Simulation summary

CaYCo2Ga (space group Imm2) by TM => density of states within about 0.2 eV of the Fermi level 0.866 states/eV per atom
BiBr2I (space group P63/mmc) by TASK (remark: doubtful) => density of states within about 0.2 eV of the Fermi level 0.810 states/eV per atom
SiSn (space group I-4m2) by GGA-PBEsol => density of states within about 0.2 eV of the Fermi level 0.404 states/eV per atom, mean Fermi velocity 12.41 10⁵ m/s
Sr2IrRhZn4 (space group Amm2), at the lattice parameters of Ca2IrRhZn4 by vdW-DF-cx => density of states within about 0.2 eV of the Fermi level 0.486 states/eV per atom
Ti2Ir2Co2CdGa (space group P-4m2), on the lattice of Ti2Ir2Co2ZnGa by r2SCAN+rVV10 => density of states within about 0.2 eV of the Fermi level 0.334 states/eV per atom, spin polarisation near the Fermi level 60.07 %, largest spin moment on one atom 1.090 μB
Zr2IrRh3 (space group R-3m) by N12 => density of states within about 0.2 eV of the Fermi level 1.055 states/eV per atom
Ba2IrO4 (space group I4/mmm) by BEEF-vdW => density of states within about 0.2 eV of the Fermi level 0.597 states/eV per atom
Ag2CuSn2 (space group C2/m) by AM05 => density of states within about 0.2 eV of the Fermi level 0.331 states/eV per atom
ZrAu2Al (space group P63/mmc), -2.4% isotropic strain within the (0001) plane by HSEsol => density of states within about 0.2 eV of the Fermi level 0.434 states/eV per atom
Cu7Tl (space group Fm-3m) by HSE06 => density of states within about 0.2 eV of the Fermi level 0.169 states/eV per atom
Hf2Mo3 (space group R-3m) by HSE06 => density of states within about 0.2 eV of the Fermi level 0.722 states/eV per atom
BaOsN3 (space group Pmc21), on the lattice of BaFeN3 by LAK => density of states within about 0.2 eV of the Fermi level 0.236 states/eV per atom